Calculated properties

gaseous Sn(MeCp)2⁻, doublet, rearranged, anion of: bis(methylcyclopentadienyl)tin by ωB97X-D3(BJ) → zero-point vibrational energy 5.985 eV
reaction Hf(CpH)(NH2)Cl2* → Hf(CpH)(NH2)Cl* + Cl* on Hf/N-terminated HfN(100) by RPBE//rev-vdW-DF2 → energy barrier for the surface reaction from the adsorbed initial state 0.27 eV
C [Fd-3m, cubic], substitutional palladium, most stable geometry for each charge state by HSE06 → defect relaxation volume in charge state -1 at EF = E_VBM 13.3 Å³, trace of the relaxation volume tensor for q = -1, EF at the CBM 12.4 Å³, change in formation energy per unit tensile biaxial strain in the (001) plane for charge state -1 with the Fermi level at the valence band maximum -687 meV/%, strain derivative of the defect formation energy under uniaxial tension along [110], charge state -1, Fermi level at the VBM -340 meV/%
rutile GeO2, germanium-site zinc, charge -1, spin 1/2, about D2h symmetry, nucleus: Ge with 6 O at 1.87 to 1.92 Å, 3.42 Å from the atom with the most spin, mean of 4 alike by PBEsol on HSE06 geometries (remark: not a gapped ground state in this method) → e²qQ/h of ⁷³Ge 11.4 MHz, spin-up minus spin-down electron count in the atom's Voronoi cell 0.000 electrons